First-principles data

- Co8MoTa2W (P3m1): DFT-PBEsol magnetic moment 0.06 Bohr magnetons per atom
- CrCuGa2Ir2Mn2 (P-4m2): MACE-MPA-0 (machine-learned potential) K_0 169 GPa
- γ-Ba4O9Ta2 (P6_3/m), +2.4% uniaxial strain along [1-100], other dimensions held: DFT-r2SCAN energy relative to the unstrained structure 4.496 meV/atom, uniaxial stress (+ tensile, − compressive) 3.278 GPa
- CaZn2O3 (Immm): DFT-PBEsol ΔH_f -1.88 eV per atom
- Ge3PbSSe3 (Cm): LMBJ CBM effective mass 0.27 m0
- K3NiO2 (P42/mnm), -3% biaxial strain in the (110) plane: DFT-PBEsol magnetic moment 0.17 Bohr magnetons per atom
- hexagonal MoSi2: DFT-r2SCAN (remark: doubtful: two programs disagree under PBEsol) extinction coefficient k at 589 nm 2.604
- Ga3In5SSe7 (P3m1), +1.6% biaxial strain in the (0001) plane: r2SCAN+D3(BJ) volume per atom 27.8 Å^3/atom
- Br3Y (R-3): DFT (LDA) (remark: doubtful) CBM effective mass 1.29 m0
- B5P2AsSb2 (P1), P1 order with 67% unlike pairs: DFT-r2SCAN relative energy vs. C2 ordering 0.941 meV/atom
- Mn2SeTe (Pmmn): DFT-r2SCAN (remark: not the ground state) magnetic moment 2.49 Bohr magnetons per atom
- GaB4P4Sb (Imm2): DFT-r2SCAN a-axis lattice constant 3.410 Å, lattice constant b 3.413 Å, lattice parameter c 24.74 Å, density ρ 4.136 g cm⁻³, average nearest-neighbour interatomic distance 2.062 Å, minimum first-shell distance around B 2.000 Å
- CuNb2O6 (P4_2/mnm): r2SCAN+rVV10 largest single-site spin moment (m_max) 0.703 Bohr magnetons
- Co2NiSn (P4/mmm): DFT-HSE06 (remark: doubtful: it relaxed to a cell whose proportions differ from the given one's by over 8%) lowest zone-centre optic mode frequency (negative when imaginary) 119.2 1/cm
- La2Ni3Sb4Zn (P-4m2), -0.5% uniaxial strain along [110]: DFT-PBEsol a-axis lattice constant 4.500 Å, lattice parameter c 10.04 Å, density ρ 8.218 g cm⁻³, average nearest-neighbour interatomic distance 2.696 Å, minimum first-shell distance around Sb 2.480 Å, largest Sb–ligand distance in the first coordination shell 2.629 Å
- As2BGa2P (Imm2), +2% biaxial strain in the (001) plane: GW (G₀W₀@r2SCAN) calculated electronic band gap 0.96 eV
- ZnO2 (Pa-3), +3% uniaxial strain along [110], other dimensions held: HSE06+BSE E_b^exc of the direct-exciton ground state 1.277 eV, E_X (lowest bright state) 3.144 eV, reflectivity at 589 nm 10.49 %, RI at 589 nm 1.958
- BiSbSe3 (C2/m): HSE06+D3 calculated electronic band gap 1.05 eV
- Nb2V2PdIn (Cmm2), -2.4% uniaxial strain along [010]: DFT-r2SCAN calculated electronic band gap 0.00 eV
- TaTiW2 (P4/mmm): DFT-r2SCAN density ρ 15.07 g cm⁻³, average nearest-neighbour interatomic distance 2.772 Å
- MgGeZn4O6 (P3): DFT-PBEsol (remark: doubtful) directionally averaged hole effective mass (harmonic mean) 3.057 m0
- Co4MnSn2Ti (P4/nmm): DFT-PBEsol ΔH_f -0.26 eV per atom
- Si4VW2Zr (C2/m): vdW-DF-cx DOS within ~0.2 eV of E_F 0.634 states/eV per atom
- CsSnSb (P63mc): DFT-r2SCAN K_0 23 GPa